Calculated properties

PBEsol run on SiO2(101) (α-cristobalite, 4.9 single silanols/nm²), band of the Hf-S stretch of SH bonded to Hf (mixed with the torsion of SH bonded to Hf; one mode per cell) at the reacting site after the step O-HfBr3* + H2S → O-HfBr2(SH)* + HBr (earlier: HfBr4 binds at O-H and loses Br as HBr), 1.6 nm² surface cell (remark: the product may have lower forms) finished: mean length of the stretching bonds = 2.463 Å
r2SCAN run on Rh (space group Fm-3m), Al-N pair (Al on Rh's site and interstitial N), 108-site supercell, 4.27 Å apart, sharing 1 host neighbour, N beside 6 Rh (remark: not checked against measurements) finished: binding energy (positive if they attract) = 0.069 eV
RPBE run on Zn diffusion along the coincident-site Rh(111)/SiO2(0001) heterointerface (O-terminated α-quartz SiO2), 13:4 supercell match, relative rotation 13.9°, with the strain (-1.5% and -1.5%) applied to SiO2 (remark: the same calculation in r2SCAN missed its lab check; an idealized interface) finished: energy of the substitutional Zn above the most stable state of Zn there = 0.00 eV, energy of the pair of substitutional Zn and a vacancy on Rh sites above the most stable state of Zn there = 0.28 eV, energy of the Zn interstitial or interstitialcy above the most stable state of Zn there = 0.59 eV
HSE06 at r2SCAN's lattice run on gallium nitride (GaN), complex formed by the N vacancy and a B dopant on a Ga site, charge +3, Cs symmetry, local vibrational mode: the 3rd highest of 9, mostly of atoms other than the defect's B finished: harmonic wavenumber = 823 cm-1
DD-RSH-CAM + a hydrogenic model with r2SCAN's band mass run on monoclinic BiSbTe3 (space group P2/m), Sr dopant on a Bi site, atomically ordered alloy (remark: an unsure finite-size correction; spin-orbit coupling matters here, and is left out; this method missed its lab check) finished: transition level above valence band (0/-1) = 0.00 eV, transition level below conduction band (0/-1) = 0.47 eV
harmonic transition-state theory on r2SCAN+rVV10//rev-vdW-DF2 run on surface step MoO2(CH3)I* + H* → MoO2I* + CH4* on the (111) face of molybdenum (remark: the same calculation in rev-vdW-DF2 missed its lab check on barriers; a pose with a barely broken bond is lower) finished: log10 of the backward rate constant in s⁻¹ (300 °C, per site at unit coverages) = 4.1
LAK on r2SCAN geometries run on a-GaZnO (Ga:Zn = 1:2), O atom (bonded to 1 Ga and 3 Zn; 2.88 Å from the defect) at interstitial H (charge -1; as H on metal; nearest metals Zn at 1.6 Å, Zn at 1.7 Å, Ga at 2.5 Å, Zn at 2.9 Å and Zn at 2.9 Å) (remark: such values missed their lab check; a learned potential made the glass; usually not the lowest form at this charge; includes a lasting rearrangement of the glass) finished: quadrupole coupling C_Q of ¹⁷O = -2.64 MHz
HSE06 run on indium phosphide (InP), Ni at an interstitial site, defect charge +1, spin magnetic moment 1 μB (remark: its small supercell probably lowers the symmetry; from a small supercell, whose images affect the defect strongly) finished: distance from Ni to In (the 2 nearest In) = 2.71 Å, stretching force constant between Ni and In (the 2 nearest In) = 2.5 eV/Å², distance from Ni to In (the 3rd nearest In) = 2.84 Å, stretching force constant between Ni and In (the 3rd nearest In) = 1.5 eV/Å², distance from Ni to P (the 4th nearest P) = 3.32 Å, stretching force constant between Ni and P (the 4th nearest P) = -0.2 eV/Å²
PBE0-D3(BJ)/SMD//B3LYP-D4 with no outer waters run on aqueous conversion of [V(C5H7O2)(H2O)4]²⁺ (octahedral, triplet, ligand bound by 2 carbonyl O) to [V(C5H7O2)(H2O)5]²⁺ (capped octahedral, triplet, ligand bound by 2 carbonyl O), balanced by liquid water; ligand, in any protonation state: acetylacetonate (remark: not checked against measurements) finished: standard Gibbs energy change at 25 °C = 39.3 kJ/mol
DD-RSH-CAM run on 2H-molybdenum disulfide, Ni dopant on a Mo site (remark: less sure for a partly filled d or f shell; a lower state may be missing; this method missed its lab check) finished: transition level above valence band (0/-1) = 0.36 eV, transition level below conduction band (0/-1) = 1.02 eV
r2SCAN with HSE06 band edges run on orthorhombic silicon carbodiimide nitride (Si2CN4) (space group Aea2), Pd dopant on a Si site finished: zero phonon line (hole capture at charge -2) = 3.27 eV, relaxation energy (hole capture at charge -2) = 0.62 eV, mean phonon energy (hole capture at charge -2) = 93 meV, classical barrier to nonradiative capture (hole capture at charge -2) = 2.80 eV, emission width at 300 K (hole capture at charge -2) = 0.58 eV
rev-vdW-DF2 run on reaction Hf(N(CH3)2)4* → Hf(CH3NCH2)(N(CH3)2)3* + H* on Si-terminated HfSi(210) (axes b < c < a) finished: C-H distance in the transition state (breaking bond) = 1.65 Å, magnitude of the transition state's imaginary frequency (rigid slab) = 1098 cm-1, net Bader charge on the adsorbate in the transition state = -0.80 e, zero-point correction to the forward barrier = -0.19 eV
HSE06 ΔSCF on r2SCAN+rVV10 geometries run on bare bixbyite In2O3(111), C atom (bonded to H, N and C; one of 2 alike) of intact adsorbed pyridine, coverage 0.56 per nm² (remark: not checked against measurements; less sure, as electrons probably drifted into a level that the hole pulls down) finished: core-level C 1s binding-energy shift (relative to C bonded to H, N and C in gaseous pyridine) = 0.14 eV
r2SCAN+rVV10 run on (100)-oriented Si0.5Ge0.5 with a 2×1 surface whose dimer atoms each carry one H, etch step (*Ge)(*GeH)(*Si)SiH + H2O2(g) → (*GeH)(*Si)SiH(OH) + *Ge(OH) (H2O2 breaking the Si-Ge back bond), reacting Si initially bonded to H (1.49 Å), Si (2.36 Å), Ge (2.40 Å) and Ge (2.45 Å), breaking the 2.40 Å bond, cell area 1.22 nm² (remark: one random arrangement of the alloy) finished: length of the new Si-O bond in the product = 1.68 Å, length of the new Ge-O bond in the product = 1.90 Å
rev-vdW-DF2 run on reaction Si3H8* → SiH3SiH2* + SiH3* on Si-terminated NiSi2(111) precovered with 7.8 CO per nm², supercell area of 1.15 nm² (remark: this method missed its lab check on clean surfaces' barriers; the surface itself rearranges; the layer rearranges into a lower form than its reference; an adsorbed state may be short-lived; the layer has a lower arrangement that the search missed; counts from the reactant's rearranged layer; the top may be too high, as its layer is in a higher form than the reactant's; the layer is metastable; only an estimate, as no saddle converged) finished: activation barrier from the adsorbed reactant = 1.54 eV
PBEsol run on wurtzite BeO (space group P63mc), Sb migration by the interstitial mechanism, path: the lowest for long-range travel within one plane, charge -1 (remark: a rival form or path lies close; not checked against measurements) finished: migration volume (positive if pressure raises the barrier) = 0.9 Å³, slope of the migration barrier with tensile biaxial strain in the (001) plane = 135 meV/%, slope of the migration barrier with tensile strain under uniaxial stress along [100] (minimum over orientations) = 1 meV/%, slope of the migration barrier with tensile strain under uniaxial stress along [100] (maximum over orientations) = 98 meV/%
G0W0@ωB97X-D3(BJ)//ωB97X-D3(BJ) run on gaseous SiH3(OiPr), name: isopropoxysilane finished: binding energy of occupied level 7 (counted from the highest, with levels of like energy grouped) = 14.0 eV, binding energy of occupied level 8 (counted from the highest, with levels of like energy grouped) = 15.3 eV, binding energy of occupied level 9 (counted from the highest, with levels of like energy grouped) = 15.7 eV, binding energy of occupied level 10 (counted from the highest, with levels of like energy grouped) = 16.2 eV, binding energy of occupied level 11 (counted from the highest, with levels of like energy grouped) = 18.4 eV, binding energy of occupied level 12 (counted from the highest, with levels of like energy grouped) = 19.9 eV
RPBE//rev-vdW-DF2 run on PtF6 on PtSi(011) (axes b < a < c), Si termination, precovered with 5.7 Cl per nm², supercell area of 1.58 nm² (remark: the same calculation in rev-vdW-DF2 missed its lab check on clean surfaces; the surface itself rearranges; the layer rearranges into a higher form than its reference, and a lower one may exist; an adsorbed state may be short-lived; it may split as it lands) finished: change in adsorption energy from the clean surface (positive if weaker) = 2.78 eV
LAK on r2SCAN geometries run on a-InGaO (In:Ga = 1:1), O atom (bonded to 1 In and 2 Ga; 2.94 Å from the defect) at an O vacancy holding one H (charge +1; as H on metal; the missing O was bonded to 1 In and 2 Ga; nearest metals Ga at 1.9 Å, In at 2.3 Å, Ga at 2.8 Å, In at 3.5 Å and In at 3.6 Å) (remark: such values missed their lab check; a learned potential made the glass) finished: quadrupole coupling C_Q of ¹⁷O = 5.10 MHz
HISS run on F interstitial in 1:1:4 (In:Ga:Zn) amorphous In-Ga-Zn oxide, site-averaged (remark: a learned potential made the glass; not checked against measurements; a lower hop is often missed; one hop doesn't show how mobile it is) finished: lowest single-hop barrier (charge -1, F moves to another place) = 0.84 eV
r2SCAN + T-matrix and Boltzmann transport run on β-Si3N4 (space group P63/m), S on N's site, 2c (on the threefold axis) N site, charge -1, no free-carrier scattering, 1e20 defects/cm³ (remark: this method missed its lab check on dopants that give free carriers; this method makes the pure crystal's conductivity far too high) finished: mean phonon-defect scattering rate from the mass change alone (2 THz) = 0.055 ns⁻¹, mean phonon-defect scattering rate from the mass change alone (3 THz) = 0.40 ns⁻¹, mean phonon-defect scattering rate from the mass change alone (4 THz) = 0.91 ns⁻¹, mean phonon-defect scattering rate from the mass change alone (6 THz) = 11 ns⁻¹, mean phonon-defect scattering rate from the mass change alone (8 THz) = 44 ns⁻¹, mean phonon-defect scattering rate from the mass change alone (12 THz) = 25 ns⁻¹
PBE0-D3(BJ)/SMD//B3LYP-D4 run on the aqueous cleavage of the Si-O bond of Si(OH)2F-OSiH3 (a cluster model of SiO2) by water, 1 further explicit water, in pure water, associative path (remark: this method missed its lab check; the change with temperature is unreliable) finished: log10 of the Eyring rate per bond in s⁻¹ (80 °C, in pure water) = -0.2, log10 of the Eyring rate per bond in s⁻¹ (160 °C, in pure water) = 0.6
LC-ωPBE-D3(BJ)/SMD//B3LYP-D4 run on Ti–O bond cleavage by F⁻ in the titanium silicate cluster model TiF3-OSi(OH)3 in aqueous solution, 3 additional explicit waters, etchant concentration 1 mol/L, via initial coordination of the entering group to the metal (remark: this method missed its lab check; the vibrations don't confirm a saddle; includes the metal's uptake of water; the metal may hold too few waters; forms with a further bridge, which can be much lower, were left out) finished: Gibbs energy of the second transition state relative to the separated reactants (Ti-O breaks, 25 °C) = -30.1 kJ/mol
HSE06 run on monoclinic IGZO (InGaZnO4) (space group P2/m), complex formed by a Li dopant on a Zn site and a Hf dopant on an In site, Ga and Zn ordered in rows, charge +1, spin 1/2, on the In site with 6 O at a mean 2.19 Å, about C1 symmetry, nucleus: O with 2 Ga at 1.97 Å and 1 Li at 2.14 Å, with the most spin finished: isotropic ¹⁷O hyperfine coupling a = -52.5 MHz, axial ¹⁷O hyperfine coupling b (A∥ = a + 2b) = -124 MHz, quadrupole coupling eQVzz/h of ¹⁷O = -12.4 MHz, field-gradient asymmetry η = 0.43, net spin on the atom (in its Voronoi cell) = 0.807 electrons, net s spin on the atom (in its PAW sphere) = 0.012 electrons